Simulation summary

We ran PET-OMAD-S (machine-learned potential) on the (100) face of ordered PtGe<sub>0.5</sub>Si<sub>0.5</sub> [Pmn2<sub>1</sub>] (film thickness 5.5 Å) and found that its E<sub>surf</sub> is 1.5 J/m2.
When MgGe<sub>2</sub>ZnO<sub>4</sub> [Cmmm] is calculated with MACE-MPA-0 (machine-learned potential) (remark: doubtful: the cell and its end members may not have kept one structure), the energy relative to the composition-weighted average of Mg<sub>3</sub>ZnO<sub>4</sub> and Ge<sub>3</sub>ZnO<sub>4</sub> in their Cmmm forms is 93.52 meV/atom.
When Zr<sub>2</sub>SSe<sub>2</sub>Te [Pm] is calculated with LDA (remark: doubtful), the D(E) averaged from about 0.2 eV below to about 0.2 eV above E<sub>F</sub> is 0.166 states/eV per atom.
We ran LDA on GaAlNAs [P3m1] and found that its D(E) averaged from about 0.4 eV below to about 0.4 eV above E<sub>F</sub> is 0.095 states/eV per atom.
When P substituting for As in chalcopyrite MgSiAs2 [I-42d] (1 in 16) is calculated with TPSS (remark: doubtful: it includes the strain energy of another functional's geometry), the energy of substitution is -0.2 eV.
When a neutral hafnium vacancy defect (site 1 of 2) in ordered Hf<sub>0.75</sub>Ti<sub>0.25</sub>C [Cmmm] (supercell size: 32 atoms) is calculated with PBE, the average displacement of first-nearest-neighbor atoms away from the defect site is 0.071 Å and the largest atomic shift in the host crystal is 0.085 Å.
When Cd<sub>3</sub>ZnTeSe<sub>3</sub> [R3m] is calculated with PBE+D3(BJ) (remark: doubtful: it includes the strain energy of another functional's geometry), the formation energy per atom is -0.5 eV/atom.
When the (001) face of rock-salt ScN (film thickness 8.9 Å) is calculated with PBE (remark: doubtful: the gap is so narrow that the bands may be crossed or inverted), the theoretical minimum direct energy gap is 0.051 eV. As measured, bulk ScN (rock-salt, Fm-3m) has a smallest direct gap of 2.1 eV.
When a neutral oxygen vacancy defect (site 5 of 5) in TiWO<sub>5</sub> [Pmc2<sub>1</sub>] (supercell size: 28 atoms) is calculated with PBE (remark: doubtful), the cell spin magnetic moment is 0.001 μB and the maximum local spin moment is 0.001 μB.
When a neutral nickel vacancy defect in Ni<sub>3</sub>Sn [P6<sub>3</sub>/mmc] (supercell size: 24 atoms, chemical potential limit: Sn-rich) is calculated with PBEsol, the defect formation enthalpy ΔH<sub>f</sub> is 0.6 eV.
We ran PBEsol on Na<sub>8</sub>IrPtO<sub>8</sub> [P4/m] and found that its atomic volume is 13 Å³/atom.
We ran PBEsol on a neutral silicon vacancy defect (site 1 of 7) in Sn<sub>5</sub>Si<sub>7</sub> [P1] (supercell size: 24 atoms, chemical potential limit: Sn-rich) (remark: doubtful) and found that its defect formation enthalpy ΔH<sub>f</sub> is 0.7 eV.
We ran PBE+D3(BJ) on ordered In<sub>0.4</sub>Ga<sub>0.6</sub>P [Imm2] (remark: doubtful: it includes the strain energy of another functional's geometry) and found that its formation energy per atom is -0.3 eV/atom.
When Ni<sub>2</sub>AlAs [Pmn2<sub>1</sub>] is calculated with PBE, the frequency of the lowest Γ-point optical mode (negative values denote imaginary frequencies) is 113.0 cm⁻¹.
We ran revTPSS on the (001) face of tetragonal GeO<sub>2</sub> (film thickness 4.3 Å) and found that its VBM depth below vacuum is 6.9 eV.
When the (100) face of HfO<sub>2</sub> [P4<sub>2</sub>/nmc] (film thickness 3.6 Å) is calculated with PBE+rVV10L (remark: doubtful: it includes the strain energy of another functional's geometry), the E<sub>surf</sub> is 1.1 J/m2.